Calculated properties

We ran HSE06 on the Nb-Pt compound Nb7Pt (I4/mmm) and found that its bulk elastic modulus is 203 GPa.

We ran SevenNet-0+D3(BJ) (machine-learned potential) on AcScWO6 (actinium scandium tungsten oxide) (P312) and found that its bulk elastic modulus is 116 GPa.

When KRuF6 (potassium ruthenium fluoride) (P312) is calculated with PBEsol, the bulk elastic modulus is 11 GPa.

When Nb5Cr (Cmmm) is calculated with PBEsol, the bulk elastic modulus is 189 GPa.

When Ga3B4P7 (I-4m2) is calculated with MACE-MPA-0 (machine-learned potential), the bulk elastic modulus is 103 GPa.

We ran PBEsol on the Ti-Nb-W-Al compound Ti4NbWAl6 (C2/m) and found that its bulk elastic modulus is 138 GPa.

When KCP (Cc) is calculated with LDA, the bulk elastic modulus is 11 GPa.

We ran PET-MAD-S 1.6 (machine-learned potential) on the Mg-Sc-Rh compound Mg2Sc2Rh3 (R-3m) and found that its bulk elastic modulus is 98 GPa.

We ran MACE-MPA-0 (machine-learned potential) on ScGaAlN3 (scandium gallium aluminum nitride) (Imm2) and found that its bulk elastic modulus is 214 GPa.

We ran HSE06 on Mg3ZrAg4 (P4/mmm) and found that its bulk elastic modulus is 74 GPa.

We ran LDA on KTlPb2Cl6 (potassium thallium lead chloride) (R3) (remark: doubtful: it relaxed to a cell whose proportions differ from the given one's by over 8%) and found that its bulk elastic modulus is 15 GPa.

When the Mg-Pd-Al compound Mg3Pd4Al2 (P-3m1) is calculated with PBEsol, the bulk elastic modulus is 114 GPa.

We ran PBEsol on AgInSb (silver indium antimonide) (P4/nmm) and found that its bulk elastic modulus is 66 GPa.

When the Mo-Rh compound Mo7Rh (P4/mmm) is calculated with MACE-MPA-0 (machine-learned potential), the bulk elastic modulus is 267 GPa.

We ran PBEsol on MgZnSi (magnesium zinc silicide) (F-43m) and found that its bulk elastic modulus is 71 GPa.

We ran PBEsol on GeSiO4 (P2/c) and found that its bulk elastic modulus is 273 GPa.

We ran LDA on cubic K2SiH6 (Fm-3m) and found that its bulk elastic modulus is 26 GPa.

We ran EAM (force field) on Ag4CuAl5 (P-6m2) (remark: doubtful: it relaxed to a cell whose proportions differ from the given one's by over 8%) and found that its bulk elastic modulus is 108 GPa.

When HfTiNbAu (P4mm) is calculated with SevenNet-l3i5 (machine-learned potential) (remark: doubtful: it relaxed to a cell whose proportions differ from the given one's by over 8%), the bulk elastic modulus is 140 GPa.

When SrCdSn2P4 (strontium cadmium tin phosphide) (I-4) is calculated with PBEsol, the bulk elastic modulus is 46 GPa.

We ran PBEsol on PdB (palladium boride) (P-3m1) and found that its bulk elastic modulus is 201 GPa.

We ran PET-OMat-S (machine-learned potential) on Gd3C (gadolinium carbide) (Immm) and found that its bulk elastic modulus is 43 GPa.

We ran PET-OMAD-S (machine-learned potential) on the Zr-Au-Cu compound Zr3Au3Cu2 (P-62m) and found that its bulk elastic modulus is 137 GPa.

We ran PBEsol on VTi3C2Si2 (P3m1) and found that its bulk elastic modulus is 187 GPa.

When ZnCd5TeS3Se2 (Cm) is calculated with Stillinger-Weber (force field), the bulk elastic modulus is 59 GPa.

We ran MACE-MPA-0 (machine-learned potential) on MgSnCl6 (magnesium tin chloride) (R-3) and found that its bulk elastic modulus is 14 GPa.

We ran HSEsol on Mo2Pt3Ni (P-6m2) and found that its bulk elastic modulus is 290 GPa.

When Pb5S3Se2 (C2/m) is calculated with PBEsol, the bulk elastic modulus is 57 GPa.

When CdHg3Bi4As4 (cadmium mercury bismuth arsenide) (P3m1) is calculated with MACE-MPA-0 (machine-learned potential) (remark: doubtful: it relaxed to a cell whose proportions differ from the given one's by over 8%), the bulk elastic modulus is 18 GPa.

When Pb2AlNbO6 (lead aluminum niobium oxide) (P4/mmm) is calculated with PBEsol, the bulk elastic modulus is 186 GPa.

When the Au-Ag-Cu compound Au3AgCu2 (P4/mmm) is calculated with HSE06, the bulk elastic modulus is 131 GPa.

We ran r2SCAN on Ga2S2Te (I41md) and found that its bulk elastic modulus is 30 GPa.